orthorhombic ScTaO<sub>4</sub> in Cmmm, no. 65, neutral Sc-site vacancy, 24-atom supercell at -3% (100) epitaxial strain, {110} in tetragonal indexing | GGA-PBEsol (remark: doubtful) | net spin magnetization integrated over the cell 3 μ_B
orthorhombic AgCd<sub>2</sub>AlTe<sub>4</sub> in Amm2, no. 38, substitutional Fe on the Cd site (site 2 of 2), doped with 25% iron | AM05 | net spin magnetization integrated over the cell 3.945 μ_B | largest local magnetic moment (spin contribution) 3.186 μ_B
orthorhombic Mg<sub>2</sub>Zn<sub>3</sub>O<sub>5</sub> in Imm2, no. 44, substitutional N on the O site (next to 3 Mg and 1 Zn), doped with 20% nitrogen | WC | net spin magnetization integrated over the cell 1 μ_B | largest local magnetic moment (spin contribution) 0.776 μ_B
cubic Si<sub>7</sub>Ge in P-43m, no. 215, substitutional As on the Ge site, substituted fraction x = 1/4 | GGA-PBE (remark: doubtful) | net spin magnetization integrated over the cell 0.406 μ_B | largest local magnetic moment (spin contribution) 0.026 μ_B
rhombohedral InAlO<sub>3</sub> in R32, no. 155, substitutional W on the In site, substituted fraction x = 1/8 | GGA-PBE | net spin magnetization integrated over the cell 2.926 μ_B | largest local magnetic moment (spin contribution) 2.028 μ_B
Sn3PtS7Se in R3m, P substituting for Se, 1 in 4 | r²SCAN | net spin magnetization integrated over the cell 1 μ_B | largest local magnetic moment (spin contribution) 0.386 μ_B
tetragonal SrCaTi<sub>2</sub>O<sub>6</sub> in I-42m, no. 121, neutral Ca-site vacancy, calculated in a cell of 40 atoms | r²SCAN (remark: doubtful) | net spin magnetization integrated over the cell 2 μ_B
monoclinic InGa<sub>3</sub>Al<sub>2</sub>N<sub>6</sub> in Cm, no. 8, neutral Ga-site vacancy (site 3 of 3), calculated in a cell of 36 atoms | GGA-PBEsol | net spin magnetization integrated over the cell 3 μ_B | largest local magnetic moment (spin contribution) 0.429 μ_B
GeBi<sub>2</sub>Te<sub>4</sub>, neutral Te-on-Bi antisite in a sheet, +1% in-plane biaxial strain, 28-atom supercell | PW91 (remark: doubtful: the moment doesn't fit the electron count, so bands are partly filled on this k-mesh) | net spin magnetization integrated over the cell 0.571 μ_B | largest local magnetic moment (spin contribution) 0.188 μ_B
cubic WO<sub>3</sub>, substitutional N on the O site, doped with 4.17% nitrogen | GGA-PBE | net spin magnetization integrated over the cell 1 μ_B | largest local magnetic moment (spin contribution) 0.435 μ_B
scheelite-type PbMoO<sub>4</sub>, neutral O-site vacancy, calculated in a cell of 24 atoms | r²SCAN | net spin magnetization integrated over the cell 2 μ_B
orthorhombic HfVO<sub>4</sub> in Cmmm, no. 65, substitutional Ta on the Hf site, substituted fraction x = 1/4 | AM05 | net spin magnetization integrated over the cell 5 μ_B | largest local magnetic moment (spin contribution) 1.232 μ_B
trigonal Ga<sub>4</sub>SeS<sub>3</sub> in P3m1, no. 156, substitutional As on the S site (site 2 of 3), substituted fraction x = 1/12 | PBE+D3 (remark: doubtful) | net spin magnetization integrated over the cell 0.222 μ_B | largest local magnetic moment (spin contribution) 0.039 μ_B
Mg4HfZrO8 in C2/m, neutral Hf-on-Mg antisite (6-fold site), 28-atom cell | TPSS (remark: doubtful: the moment doesn't fit the electron count, so bands are partly filled on this k-mesh) | net spin magnetization integrated over the cell 1.471 μ_B | largest local magnetic moment (spin contribution) 0.575 μ_B
monoclinic K<sub>2</sub>CaC<sub>2</sub>O<sub>6</sub> in C2/m, no. 12, neutral K-site vacancy, calculated in a cell of 33 atoms | optB86b-vdW (remark: doubtful: the moment doesn't fit the electron count, so bands are partly filled on this k-mesh) | net spin magnetization integrated over the cell 0.777 μ_B | largest local magnetic moment (spin contribution) 0.059 μ_B
chalcopyrite MgGeP<sub>2</sub>, neutral P-site vacancy, calculated in a cell of 32 atoms | GGA-PBE | net spin magnetization integrated over the cell 0.926 μ_B | largest local magnetic moment (spin contribution) 0.063 μ_B
trigonal MgHgZnTe<sub>3</sub> in P3m1, no. 156, neutral Hg-site vacancy, calculated in a cell of 24 atoms | WC (remark: doubtful) | net spin magnetization integrated over the cell 0.274 μ_B | largest local magnetic moment (spin contribution) 0.026 μ_B
monoclinic Na<sub>3</sub>BN<sub>2</sub> in P2<sub>1</sub>/c, no. 14, substitutional Hg on the B site, substituted fraction x = 1/4 | MS2 | net spin magnetization integrated over the cell 1.001 μ_B | largest local magnetic moment (spin contribution) 0.369 μ_B
AlP in Imm2, Te substituting for P, under +0.8% of biaxial strain in the (110) plane, 1 in 16 | r²SCAN (remark: doubtful) | net spin magnetization integrated over the cell 0.002 μ_B | largest local magnetic moment (spin contribution) 0.000 μ_B
WS2 in P63/mmc, Bi substituting for S, 1 in 16 | PBE+D3(BJ) (remark: doubtful: the moment doesn't fit the electron count, so bands are partly filled on this k-mesh) | net spin magnetization integrated over the cell 0.825 μ_B | largest local magnetic moment (spin contribution) 0.111 μ_B
orthorhombic Sn<sub>3</sub>GeO<sub>8</sub> in Cmmm, no. 65, neutral Sn-site vacancy (site 1 of 2), calculated in a cell of 24 atoms | GGA-PBE | net spin magnetization integrated over the cell 3.995 μ_B | largest local magnetic moment (spin contribution) 0.595 μ_B
orthorhombic SnSi<sub>3</sub>O<sub>8</sub> in Immm, no. 71, substitutional Bi on the Sn site, substituted fraction x = 1/4 | AM05 | net spin magnetization integrated over the cell 0.924 μ_B | largest local magnetic moment (spin contribution) 0.245 μ_B
β-cristobalite SiO<sub>2</sub> in I-42d, no. 122, neutral Si-site vacancy, calculated in a cell of 24 atoms | WC | net spin magnetization integrated over the cell 4 μ_B | largest local magnetic moment (spin contribution) 0.508 μ_B
Pb2SnI6 in P-3m1, neutral Sn vacancy, 36-atom cell | PBE+D3(BJ) (remark: doubtful: the moment doesn't fit the electron count, so bands are partly filled on this k-mesh) | net spin magnetization integrated over the cell 1.642 μ_B | largest local magnetic moment (spin contribution) 0.123 μ_B